## Ru(tmm) adsorbed on Al-terminated RuAl(100) precovered with 1.9 tmm per nm², 1.07 nm² cell, tmm: trimethylenemethane
rev-vdW-DF2 results
minimum adsorbate–surface Ru–Al distance: 2.39 Å
shortest Ru(adsorbate)–Ru(surface) bond length: 2.79 Å
d_max(Ru-C) within the adsorbate: 2.24 Å
intramolecular C–C bond length of the adsorbed species: 1.44 Å